Within r²SCAN+rVV10//rev-vdW-DF2, the reaction N2O* → NO* + N* on Ru(0001) precovered with 5.9 Cl per nm² (1.02 nm² cell) (remark: the same calculation in rev-vdW-DF2 missed its lab check on clean surfaces' barriers) is found to have an activation barrier from the adsorbed reactant of 0.22 eV, a reverse activation barrier from the separately adsorbed products of 2.23 eV, an energy of the transition state relative to the gas-phase reactant of -0.57 eV and an energy of the transition state less that on the clean surface, both relative to the gas of 0.80 eV.